DFT results

Within DD-r²SCAN, Pt on Mg's site in MgO (Fm-3m) (in its lowest form at each charge) (remark: the supercell may bias an open shell's anisotropy; not checked against measurements) is found to have a strain derivative of the formation energy in charge state 0 under tensile biaxial strain in the (001) plane of -119 meV/% and a strain derivative of the defect formation energy under uniaxial tension along [110], charge state 0 of -56 meV/%.
the reaction PH* → H* + P* on Al/Co-terminated CoAl(110) was studied in optB88-vdW//rev-vdW-DF2 (remark: not checked against measurements), where its ΔE of reaction with adsorbates at infinite separation equals -0.69 eV.
A Ga atom (bonded to 4 O; 3.03 Å from the defect) (the lower in shift of 2 such) at an O vacancy (charge +2; the missing O was bonded to 1 In, 1 Ga and 1 Zn; nearest metals Zn at 2.3 Å, Zn at 2.8 Å, Ga at 3.0 Å, Ga at 3.0 Å and In at 3.2 Å) in InGaZnO$_4$ (amorphous, quench rate = 3 K/ps) was studied in r2SCAN (remark: not checked against measurements; a learned potential made the glass; without the cell's charged background, about 0.2 eV higher per unit of positive charge; with the core hole its sign may differ), where its initial-state gallium 1s core-electron binding energy minus its mean value in the film without defects equals -0.24 eV and its initial-state ΔBE(Ga 1s) vs. the same atom without the defect equals -0.44 eV.
The reaction C6H6N* + NH3 → aniline + NH2* at a full inhibitor layer of aniline (bound by aniline → C6H6N* + ½ H2; 5.4 per nm²) on clean copper (111) surface (in-plane cell area 1.48 nm², pressure of the gas 10 Pa) was studied in transition-state theory on rev-vdW-DF2//r²SCAN+rVV10 (remark: r2SCAN+rVV10 missed its lab check on layers' densities and losses; the loss may only thin the layer; the reference surface relaxed to a lower form), where its log₁₀ of the net reaction rate per surface site (s⁻¹) at 150 °C, side reactions ignored equals -6.3, its log₁₀ of the net reaction rate per surface site (s⁻¹) at 250 °C, side reactions ignored equals -4.8, its log₁₀ of the net reaction rate per surface site (s⁻¹) at 350 °C, side reactions ignored equals -3.7 and its log₁₀ of the net reaction rate per surface site (s⁻¹) at 450 °C, side reactions ignored equals -3.0.
Within r²SCAN+rVV10, single Ca atom on freestanding pristine graphene (as adsorbed) is found to have a Bader effective charge of Ca, positive for electron loss of 0.85 e and a shortest Ca–C interatomic distance of 2.71 Å.
A freestanding 1.38 nm thick membrane with (111) surface orientation, made of Al (Fm$\bar{3}$m, #225) (6-layer slab at 300 K, current in the [10$\bar{1}$] direction) was studied in PBEsol on rescaled r²SCAN geometries (remark: not checked against measurements), where its ballistic conductance per unit width for a Fermi level shift of -0.2 eV equals 23.4 G₀/nm, its ballistic conductance per unit width for a Fermi level shift of -0.1 eV equals 24.4 G₀/nm, its ballistic conductance per unit width for a Fermi level shift of +0.1 eV equals 23.3 G₀/nm and its ballistic conductance per unit width for a Fermi level shift of +0.2 eV equals 22.0 G₀/nm.
Tetrakis(dimethylamido)hafnium adsorbed on a full inhibitor layer of acetic acid (bound by AcOH + OH* → C2H3O2* + H2O; 4.5 per nm²), less one molecule per cell, on hydroxylated monoclinic ZrO$_2$($\bar{1}$11) with 4.5 bridging OH nm⁻² (supercell area of 1.33 nm²) was studied in HSE06-D3(BJ)//r²SCAN+rVV10 (remark: not checked against measurements), where its molecular adsorption energy (negative if bound) equals -1.08 eV.
A substitutional Zn impurity at the Al site in CuAl$_2$ (I4/mcm, #140) was studied in PBEsol on r²SCAN geometries (remark: not checked against measurements), where its dissolution energy of Zn with elemental bulk Zn and Al as reference states equals 0.36 eV.
Within RPBE on rescaled r²SCAN geometries, a freestanding 0.47 nm thick membrane with (100) surface orientation, made of Mo (Im$\bar{3}$m, #229) (3-layer slab at 300 K, current in the [011] direction) (remark: not checked against measurements) is found to have a ballistic conductance per unit width for a Fermi level shift of -0.2 eV of 9.44 G₀/nm, a ballistic conductance per unit width for a Fermi level shift of -0.1 eV of 8.80 G₀/nm, a ballistic conductance per unit width for a Fermi level shift of +0.1 eV of 8.81 G₀/nm and a ballistic conductance per unit width for a Fermi level shift of +0.2 eV of 9.36 G₀/nm.
Within CCSD(T)//ωB97X-D3(BJ), gaseous Te(vinyl) (name: vinyltellurium) (remark: not checked against measurements) is found to have a first vertical ionization energy of 8.28 eV, an adiabatic ionisation potential (AIP) of 8.27 eV, a vertical EA of 1.88 eV, an AEA of 1.95 eV and a vertical photodetachment energy of the anion of 1.94 eV.
Within ωB97M-V/C-PCM//B3LYP-D4 with no outer waters and a literature proton hydration energy, the aqueous half-reaction [Ru(C4H4O6)(H2O)4]⁺ + e⁻ ⇌ [Ru(C4H4O6)(H2O)3] + H2O (ligand, in any protonation state: L-tartrate) (remark: the same calculation in ωB97M-V/SMD missed its lab check) is found to have an E°_red (vs. SHE) of 0.52 V.
The reaction O-H* + Hf(NMe2)4 → O-Hf(NMe2)3* + HNMe2 (Hf(NMe2)4 = tetrakis(dimethylamido)hafnium) at a full inhibitor layer of aniline (bound by aniline + OH* → C6H6N* + H2O; 3.8 per nm²), less one molecule per cell, on non-crystalline RuO$_2$ skin on Ru(0001) carrying 3.8 OH groups per nm² (native oxide of ruthenium, modelled) (supercell area of 1.57 nm²) was studied in optB88-vdW//r²SCAN+rVV10 (remark: not checked against measurements; its electronic state is in doubt; one patch of a glass that a learned potential made; the top may be a constrained point on the way into the layer), where its saddle-point energy relative to the isolated reactants equals -0.67 eV and its ΔE$_{TS}$, inhibited minus uninhibited surface, each at its best site equals 2.55 eV.
Within ωB97M-V//ωB97X-D3(BJ), the gas-phase ion-pair formation e⁻ + Hdmamp → CH2NMe2⁺ + (CH3)2COH⁻ + e⁻ (parent molecule: 1-dimethylamino-2-methyl-2-propanol) (remark: not checked against measurements) is found to have a thermochemical onset at 0 K of 8.84 eV.
An added Cl atom (bonded to 4 Ti at 2.40 to 2.55 Å and 1 Hf at 2.90 Å; in the electrode's outer plane) at Cl on N's site (in the electrode's outer plane) in a stack of TiN(001)/amorphous HfO$_2$/TiN(001) with an excess of 5.2 O atoms nm⁻² was studied in r2SCAN (remark: one small model of the interface; the stack has a lower, rebuilt form; includes a wider rearrangement of the stack; atoms move off their sites), where its Bader charge on Cl in the ground state equals -0.75 e.
substitutional S at the Si site 4.4 Å below the Co/Si-terminated CoSi(100) surface was studied in r²SCAN+rVV10 on rescaled rev-vdW-DF2 geometries (remark: the same calculation in rev-vdW-DF2 missed its lab check on pure metals; the slab may have a lower magnetic state; the clean slab may be magnetic), where its reaction energy for substituting S for Si, consuming H$_2$S(g) and releasing H$_2$(g) and Si(s) equals 2.25 eV.
an O vacancy near the interface of amorphous HfO2 on monolayer WSe2 (1.5 Å into the amorphous HfO2 from interface 2, at a site bonded to 3 Hf) was studied in HSE06+D3(BJ) (remark: one site in one model), where its total spin magnetic moment (q = +2) equals 0.00 μB and its smallest Hf-Hf interatomic distance across the vacant site (charge state +2) equals 3.48 Å.
The reaction [C4H9O3P]H* + HfI4 → [C4H9O3P]HfI3* + HI at a full inhibitor layer of butylphosphonic acid (bound by BuPO3H2 + OH* → PC4H10O3* + H2O; 3.4 per nm²) on amorphous SiO2 with 4.1 OH per nm² (1.45 nm² cell) was studied in rev-vdW-DF2//r²SCAN+rVV10 (remark: not checked against measurements; one patch of a glass that a learned potential made; the slab has a lower form), where its saddle-point energy relative to the isolated reactants equals -1.08 eV and its activation barrier from the adsorbed state equals 0.14 eV.
Within PBEsol on rescaled r²SCAN geometries, a free-standing 0.84 nm thick (110) film of RuAl (Pm-3m) (4 atomic layers, 300 K, current along [1-10]) (remark: not checked against measurements; functionals differ widely on its moments) is found to have a ballistic conductance per unit width for a Fermi level shift of -0.2 eV of 10.3 G₀/nm, a ballistic conductance per unit width for a Fermi level shift of -0.1 eV of 9.63 G₀/nm, a ballistic conductance per unit width for a Fermi level shift of +0.1 eV of 8.68 G₀/nm and a ballistic conductance per unit width for a Fermi level shift of +0.2 eV of 7.72 G₀/nm.
Within scalar-relativistic ωB97M-V, an isolated V⁰–Cd⁰ atom pair (lowest potential curve found, separated-atom asymptote set to zero) (remark: not checked against measurements) is found to have a pair potential V(r) at r = 0.6 Å of 1024.2 eV, a pair potential V(r) at r = 0.7 Å of 576.9 eV, a pair potential V(r) at r = 0.8 Å of 343.4 eV, a pair potential V(r) at r = 0.9 Å of 215.0 eV, a pair potential V(r) at r = 1 Å of 139.4 eV and a pair potential V(r) at r = 1.1 Å of 92.47 eV.
Within optB88-vdW//rev-vdW-DF2, Ru(C$_6$H$_6$) adsorbate on Ru/Si-terminated RuSi(110) in the CsCl structure (remark: the same calculation in rev-vdW-DF2 missed its lab check) is found to have a formation energy referenced to solid Ru and gas-phase CH$_4$ and H$_2$ of 5.77 eV.
one Hf dopant at a first-layer Nb lattice site of the Nb(110) slab was studied in rev-vdW-DF2, where its vertical position of Hf above the clean surface's outermost atoms equals 0.16 Å, its off-site relaxation distance of hafnium equals 0.16 Å, its shortest Hf–Nb distance equals 2.92 Å, its AIM atomic charge q_Hf equals 0.45 e and its greatest distance moved by a host atom equals 0.09 Å.
Within r2SCAN, an O atom (bonded to 1 In and 2 Ga; 2.99 Å from the defect) at interstitial H (charge -1; as a hydroxyl; nearest metals Ga at 2.5 Å, In at 2.5 Å, In at 2.6 Å, In at 2.7 Å and Zn at 2.8 Å) in amorphous In-Ga-Zn oxide (In:Ga:Zn = 1:1:4) (remark: such values missed their lab check; a learned potential made the glass; it may ionize in a larger cell; metals trap two of the electrons, and in HSE06 such forms are almost never as stable as charge +1; includes a lasting rearrangement of the glass) is found to have a ¹⁷O quadrupole coupling constant (C_Q) of 5.08 MHz and a η$_Q$ of 0.58.
the gas-phase formation of MoO$_2$(SiHCl$_2$)Br and HBr from MoO$_2$Br$_2$ and SiH$_2$Cl$_2$ by silylation was studied in ωB97X-D3(BJ), where its length of the new hydrogen–bromine bond in the second reaction product equals 1.42 Å and its Mayer bond order of the new H-Br bond in the second product equals 0.99.
Within HSE06 on r²SCAN geometries, slip by 1/2[1-10] on (111) in AlAs (F-43m) (in the shuffle set, with 10×10²⁰ free holes per cm³) (remark: not checked against measurements) is found to have an unstable SFE with both in-plane and out-of-plane relaxation of 1046 mJ/m².
Within r2SCAN, an O-O dimer formed by self-trapped holes (peroxide, defect charge +2) in an amorphous oxide with cation ratio In:Ga:Zn = 3:1:1 (on atoms within a few Å of an O site at the top of the valence band, originally bonded to Zn at 1.98 Å, Ga at 2.01 Å, In at 2.14 Å, In at 2.27 Å) (remark: a learned potential made the glass; not checked against measurements, and a related check on crystals missed; one site in one model; the holes would rather be in the valence band) is found to have a charge-state transition level (0/+2) under the CBM of 1.09 eV and a charge-state transition level (0/+2) referenced to the VBM of -0.02 eV.
Within HISS, the V_O-2H complex in a-InGaZnO with In:Ga:Zn = 4:2:3 (site mean) (remark: a learned potential made the glass; not checked against measurements) is found to have a charge-state transition level (0/+2) under the CBM of -0.43 eV and a (+2/0) charge transition level below the conduction band minimum, after any downhill hop in each charge state of -0.41 eV.
the reaction Al(C2H5)F2* → AlF2* + C2H5* on Al/Ni-terminated NiAl(110) was studied in harmonic transition-state theory on optB88-vdW//rev-vdW-DF2 (remark: the same calculation in rev-vdW-DF2 missed its lab check on barriers), where its log10(k$_f$/s⁻¹) at 200 °C equals 3.9, its log10(k$_f$/s⁻¹) at 300 °C equals 5.4, its log10(k$_f$/s⁻¹) at 400 °C equals 6.5, its log10 of the reverse reaction rate per site in s⁻¹ at unit coverages and 300 °C equals 10.6 and its log10 of the reactive sticking coefficient at 300 °C equals 0.0.
interstitial hydrogen in amorphous indium zinc oxide (In:Zn = 1:1) (structure 3, 162 atoms per cell, E$_F$ = E$_C$, μ = ½E(H$_2$)) was studied in HSE06 (relaxed in HSE06) (remark: a learned potential made the glass; the activation energy is too high, to judge by measurements), where its formation plus migration energy for long-range diffusion, from the lowest-energy site, charge state +1 equals -0.19 eV.
The reaction Cl* + H* → HCl(g) (recombinative desorption) at neighbouring atoms of two dimers in one row (Ge-Cl and Ge-H) on otherwise clean Ge(001)-2x1 strained in plane by +1.5% (surface supercell of 2.64 nm²) was studied in r²SCAN+rVV10, where its TS distance between the Cl and H atoms that become bonded equals 1.46 Å, its transition-state interatomic distance of the Ge–H bond broken in the reaction equals 2.02 Å, its transition-state interatomic distance of the Ge–Cl bond broken in the reaction equals 2.61 Å and its lower bound on the magnitude of the imaginary frequency at the transition state equals 144 cm-1.
Within RPBE-D3//r²SCAN+rVV10, GeH$_4$ on β-Si$_3$N$_4$(0001) with surface coverages of 6.0 NH$_2$/nm² and 6.0 NH/nm² (molecular adsorbate, areal density 0.67 nm⁻²) (remark: not checked against measurements) is found to have a binding energy to the surface (negative if bound) of -0.23 eV.
a parallel bilayer of MoSi2N4 in AbBcBbA AbBcBbA stacking (site order: bottom to top, uppercase = anion) was studied in HSE06-D3(BJ) on r²SCAN+rVV10 geometries (remark: not checked against measurements; sensitive to the layer spacing, which this method didn't relax), where its energy relative to AbBcBbA BcCaCcB stacking equals 88.14 meV per unit cell.
Within ωB97X-D3(BJ), gaseous WF6(PMe3)⁻ (doublet, in loosely held pieces, anion of: hexafluoro(trimethylphosphine)tungsten) is found to have a stockholder (Hirshfeld) charge on W of 0.70 e, a least positive Hirshfeld partial charge among the fluorine atoms of -0.29 e, a highest Hirshfeld charge on any F atom of -0.24 e, a Hirshfeld spin on W of 0.78, a lowest Hirshfeld spin population on a single F atom of 0.02 and a maximum Hirshfeld spin population ρ$_s$(F) of 0.06.